Task: estimate the r2SCAN, of the electrons alone, at long wavelengths result for dolomite-type SrSn(BO3)2 (#148).
Answer: birefringence 0.118 and refractive index 1.736

Q: What does r2SCANh, of the electrons alone, at long wavelengths give for rhombohedral Sr6CaSn(BO3)6 (#148)?
A: The birefringence is 0.008 and the refractive index is 1.710.

Task: estimate the HSE06, of the electrons alone, at long wavelengths result for monoclinic MgTeO4 (#14).
Answer: birefringence 0.091 and refractive index 1.865

As measured, MgSe (phase not stated) has a refractive index of 2.44 (at 589 nm).
Q: What does r2SCAN, of the electrons alone, at long wavelengths give for B3 MgSe?
A: The birefringence is 0.000 and the refractive index is 2.059.

Task: estimate the r2SCANh, of the electrons alone, at long wavelengths result for orthorhombic Li2ZnGeO4 (#31).
Answer: birefringence 0.073 and refractive index 1.730

Q: What does r2SCAN, of the electrons alone, at long wavelengths give for scheelite-type ZrGeO4?
A: The birefringence is 0.058 and the refractive index is 2.128.

Q: What does r2SCAN, of the electrons alone, at long wavelengths give for SmAlO3 (Pnma)?
A: The birefringence is 0.040 and the refractive index is 2.022.

Task: estimate the r2SCAN0, of the electrons alone, at long wavelengths result for FeSi-type RuSi.
Answer: birefringence 0.000 and refractive index 4.166